| Formula | Space group | System | Functional | Remark | Result |
|---|---|---|---|---|---|
| Pt_4 cluster adsorbed on W(110) | - | lowest total energy among the structures sampled, no cluster-surface reaction | DFT (PBEsol) | the same calculation in r2SCAN+rVV10 missed its lab check; the program warned about an electronic state | energy released per atom on forming the adsorbed cluster from free gas-phase atoms (positive if exothermic) 7.26 eV |
| reaction H2* → 2 H* on Si-terminated HfSi(210) (axes b < c < a) | - | - | rev-vdW-DF2 | not checked against measurements | reaction energy with each species adsorbed separately -0.09 eV |
| the gas-phase reaction Ru(C6H6) + Si(OH)4 → RuH(OSi(OH)3)(C6H6) | - | second reactant: a molecular model of a silanol, in a model with no Si-H; surface modeled: silica | ωB97M-V//ωB97X-D3(BJ) (ωB97X-V for some structures) | another of the model's groups binds in the highest saddle, which may lie too low | Eckart tunneling coefficient of the highest-lying TS along the singlet reaction path at 100 °C 1; Eckart tunneling coefficient of the highest-lying TS along the singlet reaction path at 200 °C 1; Eckart tunneling coefficient of the highest-lying TS along the singlet reaction path at 300 °C 1; Eckart tunneling coefficient of the highest-lying TS along the singlet reaction path at 400 °C 1 |
| exchange reaction BCl3(g) + AlH(CH3)2(g) → BHCl2(g) + Al(CH3)2Cl(g) | - | - | transition-state theory with Eckart tunneling on r2SCAN-D4//ωB97X-D3(BJ) | not checked against measurements; in ωB97M-V at 300 °C it's limited by collisions, so only an upper bound; overstated, as the saddle lies below the reactants | log10 of the bimolecular rate constant in cm³/(molecule·s) at 100 °C (high-pressure limit) -9.5; log10 of the bimolecular rate constant in cm³/(molecule·s) at 200 °C (high-pressure limit) -9.4; log10 of the bimolecular rate constant in cm³/(molecule·s) at 300 °C (high-pressure limit) -9.4; log10 of the bimolecular rate constant in cm³/(molecule·s) at 400 °C (high-pressure limit) -9.3 |
| bare Ru(0001) surface | - | reaction CCTBA → Co2(CO)5(C6H10)* + CO* (CCTBA = dicobalt hexacarbonyl tert-butylacetylene), supercell area of 1.01 nm² | rev-vdW-DF2//r2SCAN+rVV10 | r2SCAN+rVV10 missed its lab check on barriers; a lower path may exist | apparent barrier (transition state vs. separated reactants) -5.92 eV |
| germanium | Fd-3m | periodically ordered alloy containing 1 Si_Ge per 2 Ge lattice sites, neutral GeSi supercell, space group F-43m, (111)[11-2] shear, all other stress components relaxed | HSE06 on r2SCAN geometries | on a coarse k-mesh that may miss the band edges | band gap at the r2SCAN peak stress (highest occupied to lowest unoccupied level, zero if the solute adds carriers) 0.00 eV |
| gaseous TaI3 | - | name: tantalum triiodide | ωB97M-V//ωB97X-D3(BJ) | not checked against measurements; a ground state's spin is unsure | IP_vert 7.26 eV; adiabatic ionization energy (AIE) 7.16 eV; adiabatic electron affinity EA_ad 2.03 eV |
| wurtzite Ga0.75Sc0.25N alloyed with La at 4.17% of the cation sites | - | 0 GPa, Ga34Sc12La2N48 quasirandom supercell, single configuration, one polar domain | DFT (PBEsol) | the same calculation in r2SCAN+rVV10 missed its lab check | piezoelectric charge constant d33 11.5 pm/V; piezoelectric charge constant d31 -4.6 pm/V; piezoelectric charge constant d15 -4.7 pm/V; effective piezoelectric coefficient d33,f of a clamped film along c 7.04 pm/V |